DFT-HSE06 predicts that tetragonal barium lanthanum iron oxide (BaLaFeO4) [I4mm] has a calculated electronic band gap of 3.48 eV. DFT-r2SCAN gives orthorhombic vanadium manganese arsenide (VMnAs2) [Pmc21] a ρ_calc of 6.43 g/cm^3, a ΔE vs. competing phases of 37 meV per atom, an energy of cohesion of 3.93 eV/atom and a N(EF) of 0.42 per eV per atom. PBE0 predicts that cubic KTaF6 (potassium hexafluorotantalate) [Fm-3m] has a calculated min. direct gap of 9.63 eV and a ρ_calc of 2.89 g/cm^3. DFT-r2SCAN predicts that monoclinic MoSiO4 [C2/m] has a rigidity modulus of 93 GPa and an elastic modulus (E) of 243 GPa. PET-OMat corrected by r²SCAN, by classical dynamics predicts that TbCuO2 [R-3m] (temperature: 1200) has a linear thermal expansivity α averaged over 300–1200 K in molecular dynamics with a DFT-corrected ML force field of 5.3 ppm/K. DFT-PBE gives cubic KAu (potassium auride) [Pm-3m] a ρ_calc of 6.05 g/cm^3, a ΔE vs. competing phases of 13 meV per atom, an energy of cohesion of 2.24 eV/atom and a N(EF) of 0.03 per eV per atom. DFT-r2SCAN predicts that orthorhombic vanadium chromium silicide (VCr2Si6) [C222] has a formation energy per atom of -0.31 eV/atom. DFT-PBE predicts that tetragonal Ti2Be2Al intermetallic [P4/mbm] has a net magnetic moment μ of 0.00 μ_B/atom. DFT-r2SCAN predicts that Sc5NiSi2 [Ama2] has a formation energy per atom of -0.60 eV/atom. DFT-PBE gives rhombohedral calcium lanthanum tungsten oxide (Ca3La2W2O12) [R-3] a calculated min. direct gap of 3.25 eV. DFT-HSE06 gives rhombohedral thallium zinc vanadium oxide (TlZnVO4) [R3] a calculated electronic band gap of 4.61 eV. r²SCAN+rVV10 predicts that rhombohedral strontium zinc tin nitride (Sr3Zn2Sn2N6) [R-3m] has a net magnetic moment μ of 0.00 μ_B/atom.